Computed values

Task: estimate the transition-state theory on r2SCAN+rVV10 result for a single Cr adatom on bare TiC(100) (remark: this method missed its lab check on barriers).
Answer: single-path hopping rate in the most favourable direction at 25 °C 4.4e+08 s⁻¹, single-path hopping rate in the most favourable direction at 100 °C 1.9e+09 s⁻¹, single-path hopping rate in the most favourable direction at 250 °C 1e+10 s⁻¹ and single-path hopping rate in the most favourable direction at 400 °C 2.6e+10 s⁻¹

Q: What does transition-state theory on PBEsol with r2SCAN+rVV10's prefactor give for a single Ni adatom on the Os(0001) surface (remark: the same calculation in r2SCAN+rVV10 missed its lab check on barriers)?
A: The single-path hopping rate in the most favourable direction at 25 °C is 4.8e+06 s⁻¹, the single-path hopping rate in the most favourable direction at 100 °C is 7.3e+07 s⁻¹, the single-path hopping rate in the most favourable direction at 250 °C is 1.6e+09 s⁻¹ and the single-path hopping rate in the most favourable direction at 400 °C is 9.2e+09 s⁻¹.

Task: estimate the transition-state theory on PBEsol result for a single Ag adatom on the diamond(111)–H surface at full termination, one H per top C site (remark: the same calculation in r2SCAN+rVV10 missed its lab check on barriers; a barrier under about 0.01 eV isn't resolved; the prefactor is assumed, and may be tenfold off; only a scale, as the barrier is under 3 kT).
Answer: single-path hopping rate in the most favourable direction at 25 °C 4.7e+12 s⁻¹, single-path hopping rate in the most favourable direction at 100 °C 6.3e+12 s⁻¹, single-path hopping rate in the most favourable direction at 250 °C 9.3e+12 s⁻¹ and single-path hopping rate in the most favourable direction at 400 °C 1.2e+13 s⁻¹

Q: What does transition-state theory on r2SCAN+rVV10 with rev-vdW-DF2's prefactor give for a single vanadium adatom on a bare RuAl(110) surface (remark: this method missed its lab check on barriers; the program warned about an electronic state; functionals disagree on its spin; the slab's magnetism may be an artefact)?
A: The single-path hopping rate in the most favourable direction at 25 °C is 0.00017 s⁻¹, the single-path hopping rate in the most favourable direction at 100 °C is 0.41 s⁻¹, the single-path hopping rate in the most favourable direction at 250 °C is 2900 s⁻¹ and the single-path hopping rate in the most favourable direction at 400 °C is 400000 s⁻¹.

Q: What does transition-state theory on r2SCAN+rVV10 with PBEsol's prefactor give for a single nickel adatom on rhodium (111) subjected to 3% in-plane biaxial compression (remark: not checked against measurements; functionals disagree on its spin; the slab's magnetism may be an artefact)?
A: The single-path hopping rate in the most favourable direction at 25 °C is 2e+09 s⁻¹, the single-path hopping rate in the most favourable direction at 100 °C is 8.3e+09 s⁻¹, the single-path hopping rate in the most favourable direction at 250 °C is 4.2e+10 s⁻¹ and the single-path hopping rate in the most favourable direction at 400 °C is 1e+11 s⁻¹.

Q: What does transition-state theory on r2SCAN+rVV10 give for a single cobalt adatom on copper (110) subjected to 3% in-plane biaxial compression (remark: not checked against measurements; the prefactor is assumed, and may be tenfold off)?
A: The single-path hopping rate in the most favourable direction at 25 °C is 8.6e+08 s⁻¹, the single-path hopping rate in the most favourable direction at 100 °C is 4.9e+09 s⁻¹, the single-path hopping rate in the most favourable direction at 250 °C is 3.5e+10 s⁻¹ and the single-path hopping rate in the most favourable direction at 400 °C is 1.1e+11 s⁻¹.

Q: What does transition-state theory on RPBE with r2SCAN+rVV10's prefactor give for a single adsorbed manganese atom on (110)-oriented tantalum strained 3% in biaxial tension (remark: not checked against measurements)?
A: The single-path hopping rate in the most favourable direction at 25 °C is 1e+06 s⁻¹, the single-path hopping rate in the most favourable direction at 100 °C is 2e+07 s⁻¹, the single-path hopping rate in the most favourable direction at 250 °C is 5.9e+08 s⁻¹ and the single-path hopping rate in the most favourable direction at 400 °C is 3.9e+09 s⁻¹.

Task: estimate the transition-state theory on r2SCAN+rVV10 with PBEsol's prefactor result for a single Mg adatom on the Pd(100) surface (remark: this method missed its lab check on barriers; the slab's magnetism may be an artefact).
Answer: single-path hopping rate in the most favourable direction at 25 °C 60 s⁻¹, single-path hopping rate in the most favourable direction at 100 °C 9400 s⁻¹, single-path hopping rate in the most favourable direction at 250 °C 3e+06 s⁻¹ and single-path hopping rate in the most favourable direction at 400 °C 7.4e+07 s⁻¹

Q: What does transition-state theory on RPBE with PBEsol's prefactor give for a single Sn adatom on the W(211) surface (remark: the same calculation in r2SCAN+rVV10 missed its lab check on barriers)?
A: The single-path hopping rate in the most favourable direction at 25 °C is 1.5e+07 s⁻¹, the single-path hopping rate in the most favourable direction at 100 °C is 1.6e+08 s⁻¹, the single-path hopping rate in the most favourable direction at 250 °C is 2.3e+09 s⁻¹ and the single-path hopping rate in the most favourable direction at 400 °C is 1e+10 s⁻¹.

Q: What does transition-state theory on r2SCAN+rVV10 give for a lone Co adatom on the Au-alloyed Mo(110) surface, with Au in 25% of top-layer sites (remark: not checked against measurements; functionals disagree on its spin; the added element's arrangement is assumed)?
A: The single-path hopping rate in the most favourable direction at 25 °C is 0.12 s⁻¹, the single-path hopping rate in the most favourable direction at 100 °C is 60 s⁻¹, the single-path hopping rate in the most favourable direction at 250 °C is 70000 s⁻¹ and the single-path hopping rate in the most favourable direction at 400 °C is 3.5e+06 s⁻¹.

Q: What does transition-state theory on PBEsol with r2SCAN+rVV10's prefactor give for a single Ni adatom on monolayer 1T-PtS2 (remark: the same calculation in r2SCAN+rVV10 missed its lab check on barriers)?
A: The single-path hopping rate in the most favourable direction at 25 °C is 4.6e+06 s⁻¹, the single-path hopping rate in the most favourable direction at 100 °C is 6.9e+07 s⁻¹, the single-path hopping rate in the most favourable direction at 250 °C is 1.5e+09 s⁻¹ and the single-path hopping rate in the most favourable direction at 400 °C is 8.3e+09 s⁻¹.

Q: What does transition-state theory on PBEsol with r2SCAN+rVV10's prefactor give for a single Bi adatom on Au(100) (remark: the same calculation in r2SCAN+rVV10 missed its lab check on barriers)?
A: The single-path hopping rate in the most favourable direction at 25 °C is 0.0042 s⁻¹, the single-path hopping rate in the most favourable direction at 100 °C is 3.6 s⁻¹, the single-path hopping rate in the most favourable direction at 250 °C is 7900 s⁻¹ and the single-path hopping rate in the most favourable direction at 400 °C is 570000 s⁻¹.